First-principles data

Formula, Space group, System, Method, Remark, Result
VTiTa₂C₄, C2/m, -, r²SCAN, -, D(E) averaged from about 0.2 eV below to about 0.2 eV above E_F 0.397 states/eV per atom
PtPdTe₂, P3̄m1, -, WC, -, D(E) averaged from about 0.2 eV below to about 0.2 eV above E_F 0.514 states/eV per atom
Ga2NP, P3m1, -, PBEsol, -, D(E) averaged from about 0.2 eV below to about 0.2 eV above E_F 0.089 states/eV per atom
ordered W₀.₅Mo₀.₅Si₂, C2/m, "(100) slab, thickness t = 15.7 Å", PBEsol, -, D(E) averaged from about 0.2 eV below to about 0.2 eV above E_F 0.315 states/eV per atom
Nb₂CS₂, R3̄m, "free-standing 2D crystal, 1L nanosheet", r²SCAN+D3(BJ), -, D(E) averaged from about 0.2 eV below to about 0.2 eV above E_F 0.301 states/eV per atom
CoFe₃, Cmmm, -, PBEsol, -, D(E) averaged from about 0.2 eV below to about 0.2 eV above E_F 0.887 states/eV per atom; mean Fermi velocity ⟨v_F⟩ 3.187 10⁵ m/s; spin polarisation near the Fermi level -5.90 %; largest on-site spin moment 2.400 μB
HfTaB2, P4/mmm, -, r²SCAN, -, D(E) averaged from about 0.2 eV below to about 0.2 eV above E_F 0.297 states/eV per atom; mean Fermi velocity ⟨v_F⟩ 8.309 10⁵ m/s
C54 TiSi2, Fddd, "(001) surface, 6.4 Å film", LDA, -, D(E) averaged from about 0.2 eV below to about 0.2 eV above E_F 0.867 states/eV per atom
rocksalt lanthanum phosphide, -, "(001) slab, thickness t = 12.0 Å", PBE, doubtful, D(E) averaged from about 0.2 eV below to about 0.2 eV above E_F 0.058 states/eV per atom
L12 PtFe₃, -, "(111) slab, thickness t = 4.3 Å", r²SCAN, -, D(E) averaged from about 0.2 eV below to about 0.2 eV above E_F 0.874 states/eV per atom; spin polarisation near the Fermi level -70.31 %; largest on-site spin moment 3.193 μB
NiPtSi₂, Pmn2₁, -, WC, -, D(E) averaged from about 0.2 eV below to about 0.2 eV above E_F 0.258 states/eV per atom
ZnNiS₄, P2₁/c, "(010) slab, thickness t = 11.4 Å", r²SCAN, -, D(E) averaged from about 0.2 eV below to about 0.2 eV above E_F 0.436 states/eV per atom
NaFeAs (sodium iron arsenide), P4/nmm, "(100) slab, thickness t = 3.9 Å", LDA, doubtful, D(E) averaged from about 0.2 eV below to about 0.2 eV above E_F 1.276 states/eV per atom
L1₁-ordered CuPt, -, "(101̄0) slab, thickness t = 3.9 Å", vdW-DF-C09, -, D(E) averaged from about 0.2 eV below to about 0.2 eV above E_F 0.828 states/eV per atom
monoclinic Nb₆C₅, -, "(110) slab, thickness t = 9.1 Å", PBE, -, D(E) averaged from about 0.2 eV below to about 0.2 eV above E_F 0.516 states/eV per atom
TiRu₂Nb, Fm3̄m, "(110) slab, thickness t = 8.7 Å", PBE, doubtful, D(E) averaged from about 0.2 eV below to about 0.2 eV above E_F 0.717 states/eV per atom
ordered Ta₀.₅Nb₀.₅S₂, Cm, "free-standing 2D crystal, 1L nanosheet", PBE+D3(BJ), -, D(E) averaged from about 0.2 eV below to about 0.2 eV above E_F 0.762 states/eV per atom
NbTiSi₂, Immm, "(100) slab, thickness t = 3.6 Å", PBE, -, D(E) averaged from about 0.2 eV below to about 0.2 eV above E_F 1.151 states/eV per atom
TiScN₂, Pmmn, "(010) slab, thickness t = 8.8 Å", PBEsol, -, D(E) averaged from about 0.2 eV below to about 0.2 eV above E_F 0.210 states/eV per atom
WGe₂ (tungsten digermanide), I4/mmm, "(001) slab, thickness t = 8.2 Å", WC, -, D(E) averaged from about 0.2 eV below to about 0.2 eV above E_F 0.631 states/eV per atom
Ni₂LuGe₂, I4/mmm, -, PBE, -, D(E) averaged from about 0.2 eV below to about 0.2 eV above E_F 0.648 states/eV per atom
CoSi2, -, "(111) film, about 9 Å thick, with Ti for the outermost Si", PBE, -, D(E) averaged from about 0.2 eV below to about 0.2 eV above E_F 0.918 states/eV per atom
PtBaSi₃, I4mm, "(100) slab, thickness t = 6.6 Å", r²SCAN, doubtful, D(E) averaged from about 0.2 eV below to about 0.2 eV above E_F 0.458 states/eV per atom
Cu₂CeSiGe, I4mm, -, PBE+D3, doubtful, D(E) averaged from about 0.2 eV below to about 0.2 eV above E_F 1.060 states/eV per atom; spin polarisation near the Fermi level 49.22 %